Calculated properties

When the etch step (*Si)2(*SiI)SiI + HF(g) → (*Si)2SiIF + *SiHI (HF breaking the Si-Si dimer bond) on Si(100)-(2×1), with one I on each dimer atom (1.18 nm² cell) is calculated with r2SCAN+rVV10 (remark: includes the strain of a crowded layer; its k-points omit Γ, so the gap may be too wide), the vacuum-aligned HOMO level of the starting slab is -5.53 eV and the slab LUMO energy vs. vacuum before the reaction step is -4.13 eV.

We ran LAK on r2SCAN geometries on a Zn atom (bonded to 4 O; 3.25 Å from the defect) at an O vacancy holding one H (charge +1; as H on metal; the missing O was bonded to 1 In and 2 Zn; nearest metals Zn at 1.9 Å, Zn at 2.0 Å, In at 2.1 Å, In at 3.3 Å and Ga at 3.4 Å) in a-In–Ga–Zn–O with cation ratio In:Ga:Zn = 3:1:2 (remark: such values missed their lab check; a learned potential made the glass) and found that its nuclear quadrupole coupling constant C_Q of ⁶⁷Zn is -31.5 MHz.

When Ge-site Al next to O-site N (Al_Ge–N_O) in alpha-quartz GeO₂ (#152) (charge 0, spin 1, about C1 symmetry, nucleus: O with 1 Al at 1.71 Å and 1 Ge at 1.72 Å, 2.76 Å from the atom with the most spin) is calculated with r2SCAN on HSE06 geometries (remark: in a test radical the isotropic part was over 25% off the all-electron value), the isotropic part of the ¹⁷O hyperfine tensor is -7.39 MHz and the axial component of the ¹⁷O hyperfine tensor, (A∥ − A_iso)/2 is -5.33 MHz.

We ran binary-encounter-Bethe (BEB) theory on Hartree-Fock orbitals with an ωB97M-V threshold on gaseous ZnMe(OAc) (name: (acetato)(methyl)zinc) (remark: this method missed its lab check) and found that its maximum total electron-impact ionization cross section is 12.1 Å².

When Cl-substituted, OH-terminated amorphous Al₂O₃ (rearranged, 0.9 OH nm⁻² replaced) (in-plane supercell area: 1.11 nm2) is calculated with r2SCAN+rVV10 (remark: a rebuilt layer, which a real surface needn't reach; one patch of a glass that a learned potential made), the number of severed backbonds in the slab cell is 1.

We ran rev-vdW-DF2 on Ir(CH2CHCHCH2)Cp adsorbed on Ir(111) precovered with 7.4 O per nm² (periodic surface cell of 1.61 square nanometres) and found that its net charge of the adsorbed species by Bader analysis is 0.55 e, its change in work function due to adsorption is -1.83 eV and its maximum harmonic vibrational wavenumber of the adsorbate is 3163 cm-1.

We ran rev-vdW-DF2 on an ordered monolayer of the thiol C12H26S (R-SH → RS* + ½ H2, R = dodecyl) on clean niobium (110) surface (coverage 4.34 molecules nm⁻², 1 per surface cell) (remark: this kind of calculation missed its lab check; such changes were mostly too negative) and found that its work function change upon coating is -2.13 eV.

We ran ωB97X-D3(BJ) on the transition state of the gas-phase abstraction SiH2Cl2 + Br → SiHCl2 + HBr (doublet path) and found that its Si-H distance (breaking bond) is 2.66 angstrom, its bond order (Mayer) of the Si–H bond undergoing cleavage is 0.06, its d(Br–H) of the forming bond is 1.43 angstrom and its Mayer bond order of the forming Br-H bond is 0.94.

We ran r2SCAN on an O atom (bonded to 4 Zn; 3.86 Å from the defect) at an O vacancy holding two H (charge +2; as one H on metal and a hydroxyl; the missing O was bonded to 3 In and 1 Zn; nearest metals Zn at 1.7 Å, In at 2.0 Å, In at 2.6 Å, In at 3.0 Å and In at 3.6 Å) in amorphous In-Zn oxide (In:Zn = 1:3) (remark: such values missed their lab check; a learned potential made the glass) and found that its ¹⁷O quadrupolar coupling constant C_Q is -2.55 MHz and its η (EFG) is 0.44.

When an In atom (with a share of the trapped electrons; neighbours O at 2.05, 2.18, 2.50 and 2.50 Å; nearest metal In at 2.72 Å; 1.36 Å from the defect) at an O vacancy holding one H (charge -1; as H on metal; the missing O was bonded to 2 In and 2 Zn; nearest metals In at 1.4 Å, In at 2.3 Å, Zn at 2.4 Å, Zn at 3.1 Å and Zn at 3.1 Å) in a-In–Ga–Zn–O with cation ratio In:Ga:Zn = 2:1:3 is calculated with HSE06 ΔSCF on r2SCAN geometries (remark: not checked against measurements; a learned potential made the glass; it may ionize in a larger cell; metals trap two of the electrons, and in HSE06 such forms are almost never as stable as charge +1; without the cell's charged background, about 0.2 eV higher per unit of positive charge), the ΔEB(In 3d) with respect to the pristine-film In average is -0.61 eV.

We ran harmonic transition-state theory on RPBE//rev-vdW-DF2 on the reaction CH3CCHCCH* → CH2CCHCCH* + H* on Al-terminated NiAl(100) and found that its log₁₀ of the forward rate constant kf (s⁻¹) at 200 °C is 3.4, its log₁₀ of the forward rate constant kf (s⁻¹) at 300 °C is 5.0, its log₁₀ of the forward rate constant kf (s⁻¹) at 400 °C is 6.2 and its log10 of the reverse rate coefficient in s⁻¹ per surface site at 300 °C, for unit coverages of the reacting species is 5.2.

When the reaction H2* → 2 H* on Si-terminated PtSi(011) (axes b < a < c) precovered with 5.1 H per nm² (periodic surface cell of 1.58 square nanometres) is calculated with rev-vdW-DF2 (remark: this method missed its lab check on clean surfaces' barriers), the reaction barrier measured from the adsorbed reactant is 0.73 eV, the Ea of the reverse step, with the products adsorbed apart as the reference is 0.55 eV, the ETS − E(gas-phase reactant) is 0.66 eV and the change in transition-state energy from the clean surface, with both energies relative to the gas is 0.29 eV.

We ran r2SCAN on a freestanding nanowire (growth direction [0001], diameter 1.01 nm) of hexagonal NbSi₂ (#180) (36 atoms per unit cell, composition Nb₁₂Si₂₄, T = 300 K, transport along the wire axis) (remark: not checked against measurements; partly reconstructed from the ideal cut; magnetic here, unlike the bulk, perhaps spuriously; functionals differ widely on its moments; its moments gain little, and may vanish with more k-points) and found that its ballistic-limit conductance (chemical potential shift Δμ = -0.2 eV) is 2.61 G₀, its ballistic-limit conductance (chemical potential shift Δμ = -0.1 eV) is 2.87 G₀, its ballistic-limit conductance (chemical potential shift Δμ = +0.1 eV) is 3.73 G₀ and its ballistic-limit conductance (chemical potential shift Δμ = +0.2 eV) is 3.43 G₀.

When ion-pair production in the gas phase (e + Cr(CO)₄(OH₂) → H₂O⁺ + Cr(CO)₄⁻ + e) is calculated with ωB97M-V//ωB97X-D3(BJ) (remark: not checked against measurements), the thermodynamic threshold energy at 0 K is 11.94 eV.

When the reaction O-Cu(dmap)* + N2H4 → O-Cu(NHNH2)* + Hdmap (co-reactant's ligand exchange; following O-H* + Cu(dmap)2 → O-Cu(dmap)* + Hdmap; the grafted Cu is bonded to one O and one OH of the surface; dmap = 1-dimethylamino-2-propoxo) on hydroxylated α-cristobalite SiO₂(101) with 4.9 single silanols per nm² (1.63 nm² simulation cell) is calculated with r2SCAN+rVV10 (remark: the reference surface relaxed to a lower form), the zero-point energy correction to the activation energy from the adsorbed state is -0.12 eV, the ZPE correction to the apparent activation barrier, measured from the separated reactants is -0.08 eV, the zero-point energy correction to the adsorption energy before reaction is 0.04 eV and the ΔE_ZPE of the overall reaction, from separated reactants to separated products is -0.01 eV.

When interstitial C at the Σ11 (113)[1-10] symmetric tilt grain boundary in fluorite CoSi2 (one solute atom per 0.94 nm²) is calculated with PBEsol (remark: not checked against measurements; it's nearly two separate defects in one place), the segregation energy from its most stable form, which pushes one Co off its site into an interstice, in bulk CoSi2 (negative if bound) (most stable site) is -0.69 eV.